Simulation summary

PBEsol on HSE06 geometries run on diamond cubic Si (Fd-3m), C on Si's site next to interstitial H, charge 0, spin 1/2, about C3v symmetry, nucleus: Si with 4 Si at 2.35 to 2.36 Å, 5.68 Å from the atom with the most spin, mean of 3 alike finished: N↑ − N↓ in the atom's Voronoi cell = 0.021 electrons